Simulation summary

| Formula | Space group | Method | Result |
|---|---|---|---|
| In2Al4P5As | P3m1 | DFT (LDA) | G_VRH 39.87 GPa; Young's modulus E in the Hill approximation 102.7 GPa; elastic stiffness coefficient c11 138.0 GPa; elastic stiffness coefficient c12 57.20 GPa |
| In5GaP4As2 | Cm | MACE-MPA-0 (machine-learned potential) | G_VRH 27.18 GPa; Young's modulus E in the Hill approximation 71.51 GPa; Voigt-Reuss-Hill Poisson ratio ν_VRH 0.316; calculated Vickers hardness (empirical relation) 4.104 GPa; speed of sound (longitudinal, polycrystalline) 4.598 km s⁻¹; transverse elastic wave velocity in the polycrystal 2.387 km s⁻¹ |